First-principles data

a tetragonal Co4 Hf5 Zn1(110) slab (space group P4/mmm) (8.9-Å-thick slab) was studied in HISS, where its density of states within about 0.2 eV of the Fermi level equals 0.344 states/eV per atom, its spin polarisation near the Fermi level equals 42.09 % and its largest spin moment on one atom equals 1.733 μB.

Within r2SCAN meta-GGA, neutral tantalum on the magnesium site (TaMg) in rhombohedral Ir3 Mg2 Ta2 (space group R-3m) (periodic cell with 28 atoms) is found to have a mean outward shift of the defect site's first shell of neighbours of -0.020 Å and a largest shift of a host atom of 0.184 Å.

Br substituting for O (4-fold site) in orthorhombic LaTiO3 (space group Pnma) (1 in 24) was studied in r2SCAN meta-GGA, where its density of states within about 0.4 eV of the Fermi level equals 0.499 states/eV per atom.

Within BEEF-vdW, an orthorhombic Mo3 Ti1(010) slab (space group Immm) (8.8-Å-thick slab) is found to have a work function of 4.63 eV.